Compound & Symmetry & System & Method & Remark & Calculated band gap [eV] & experiment \\
\hline
CaPt$_{2}$Au$_{4}$ & I4/mmm & uniaxial strain ε = -2.4% along [110] & HSE06 & - & 0.00 & - \\
Cs2Na2HgSb2 & R-3m & - & HSE06 & - & 1.31 & - \\
Ca$_{2}$SrUO$_{6}$ & R$\bar{3}$ & - & DD-r²SCANH & - & 5.37 & - \\
LaSiO & C2/m & - & PBEsol & - & 0.47 & - \\
Au3Ni4 & C2/m & - & LDA & - & 0.00 & - \\
In$_{2}$GaBNP$_{3}$ & P1 & (010)-plane biaxial strain: +2%, cell clamped out of plane & GW (G₀W₀@r²SCAN) & - & 0.64 & - \\
CaNbVO$_{6}$ & Cm & under +3% shear between [010] and [100] & HSE06 & - & 4.04 & - \\
CH$_{4}$P$_{2}$Te & P2$_{1}$2$_{1}$2 & at 0.5 gigapascals & BEEF-vdW & - & 0.52 & - \\
C$_{10}$H$_{14}$O$_{4}$Pt & P$\bar{1}$ & at 2 gigapascals & HSE06+D3 & - & 3.49 & - \\
Hg$_{3}$Zn$_{4}$Te$_{7}$ & R3m & (0001)-plane biaxial strain: -4.5%, cell clamped out of plane & vdW-DF-cx & doubtful: the gap is so narrow that the bands may be crossed or inverted & 0.11 & - \\
In$_{4}$Ga$_{3}$N$_{2}$As$_{5}$ & R3m & - & WC & - & 0.00 & - \\
SrRhAs & P2$_{1}$3 & - & HSE06 & - & 0.00 & - \\
GaAlTe$_{2}$ & P$\bar{6}$m2 & - & r²SCAN+rVV10 & - & 0.82 & - \\
alpha-NbO$_{2}$ & - & - & B1WC & - & 1.51 & band gap = 0.88 eV \\
tetragonal TaRu & - & uniaxial strain ε = -1.5% along [001] & HSE06 & - & 0.00 & - \\
FeRhPt4 & Amm2 & on the lattice of FeRhNi4 & mBEEF & - & 0.00 & - \\